Simulation summary

| compound | functional | remark | result |
|---|---|---|---|
| TiCl₃/TiN(100) with mixed N/Ti termination | rev-vdW-DF2 | this method missed its lab check on binding energies | adsorption free energy in the harmonic approximation at 200 °C and 10 Pa -1.90 eV; adsorption free energy in the harmonic approximation at 300 °C and 10 Pa -1.62 eV; adsorption free energy in the harmonic approximation at 400 °C and 10 Pa -1.34 eV |
| gas-phase reaction BH2N(CH3)2 → BN(CH3)2 + H2 | rev-vdW-DF2//PBE0-D3(BJ) | not checked against measurements | ΔrH(298 K) 303.1 kJ mol⁻¹ |
| the reaction AlH(CH3)Cl* → AlH(CH3)* + Cl* on Al-terminated RuAl(100) | harmonic transition-state theory on RPBE//rev-vdW-DF2 | - | log10(k1/s⁻¹), forward step, T = 200 °C 7.1; log10(k1/s⁻¹), forward step, T = 300 °C 8.2; log10(k1/s⁻¹), forward step, T = 400 °C 8.9; log10 of the backward rate constant in site⁻¹ s⁻¹ at 300 °C and unit coverages 11.0; log10 of the reactive sticking probability at 300 °C 0.0 |
| W on Zr's site in free-standing monolayer 1T-ZrSe2 | r2SCAN+rVV10 | such values missed their lab check | trap level Et − Ev (0/−1) 0.51 eV; trap depth Ec − Et (0/−1) 0.33 eV; ε(0/-1) − E_vac -5.48 eV |